orthorhombic palladium diarsenide (space group Pnnm) by r2SCAN+rVV10 → density of states within about 0.2 eV of the Fermi energy 0.278 states/eV per atom
orthorhombic ZrSi2CGe2 (space group Imm2) by PBEsol → atomic volume 18 Å3/atom
cubic AcSeCl (space group F-43m) by RS-DDH → theoretical band gap 5.0 eV
tetragonal Ca2RhGaN (space group P4/mmm) by r²SCAN → theoretical density 4.696 g/cm^3, mean nearest-neighbour (NN) spacing 2.384 angstrom, lattice constant a 4.972 angstrom, c 3.815 angstrom, mean distance d_avg of the 2 nearest atoms from the Rh site 1.908 angstrom
Cs3Bi3Te2SSe3 (space group Cm) by HSE06 → mean distance d_avg of the 6 nearest atoms from the Cs site 3.668 angstrom
orthorhombic Hf3VC4 (space group Pmmm) by r²SCAN → atomic volume 12 Å3/atom
hexagonal Ca2Ag6AlGa3 (space group P-6m2) by PBEsol → softest optical mode frequency at q = 0 (negative if unstable) 47.14 1/cm
trigonal Zr2TaC3 (space group P-3m1) by PBEsol → formation enthalpy -0.9 eV per atom
tetragonal ScAgCr2O8 (space group I-4m2) by PET-OMat-S (machine-learned potential) → atomic volume 13 Å3/atom
rhombohedral Al5P4As (space group R3m), fixed Ga5P4As cell by B1WC → theoretical band gap 2.1 eV
tetragonal Cd3SnTe4 (space group I-42m) by r2SCAN+SOC (remark: doubtful) → CBM effective mass 0.27 m₀
NiAs-type barium monoxide (space group P63/mmc), ε_biax = -1% in the (11-20) plane by MGGAC → theoretical min. direct gap 3.052 eV; vs expt.: unstrained BaO (NaCl type, Fm-3m): smallest direct gap 3.98 eV (single crystal, 2 K, direct gap at X point)
tetragonal CdMgZn2Te4 (space group I-4) by HISS → theoretical min. direct gap 2.611 eV
In4P3As (space group R-3m) by MACE-MPA-0 (machine-learned potential) (remark: without LO-TO splitting) → highest Γ-point phonon frequency 231 1/cm
orthorhombic ReNiB2 (space group Amm2) by TM → density of states within about 0.2 eV of the Fermi energy 0.323 states/eV per atom, Fermi velocity averaged over the Fermi surface 3.771 10⁵ m/s
tetragonal NaAgCdGeSe4 (space group I-4), +1% axial strain along [100] at fixed cross-section by DD-RSH-CAM → theoretical min. direct gap 2.309 eV
tetragonal KNaMg2Bi2 (space group P4mm) by LAK (remark: doubtful: the gap is so narrow that the bands may be inverted) → hole eff. mass (directional harmonic avg.) 0.090 m₀
Cd2MgTe3 (space group Imm2) by PET-OMAD-S (machine-learned potential) → atomic volume 34 Å3/atom
orthorhombic SiSe2 (space group Ibam), at 1 GPa by r2SCAN0 → theoretical min. direct gap 3.746 eV
La2CoGaSb (space group P4/mmm) by MACE-MPA-0 (machine-learned potential) (remark: without LO-TO splitting) → highest Γ-point phonon frequency 296 1/cm
monoclinic HfZrSe2Te2 (space group Pm) by rVV10 → formation enthalpy -1.0 eV per atom
tetragonal Mg3Hg2Se5 (space group I-4m2) by r²SCAN (remark: without LO-TO splitting) → highest Γ-point phonon frequency 316 1/cm
Ti5S2Se6Te2 (space group P3m1) by rVV10 → softest optical mode frequency at q = 0 (negative if unstable) 15.43 1/cm
Hf3ZrCl8 (space group R3m) by r2SCAN+rVV10 (remark: doubtful: it includes the strain energy of another functional's geometry) → alloy formation enthalpy from the R3m parent compounds ZrCl2 and HfCl2 0.127 meV per atom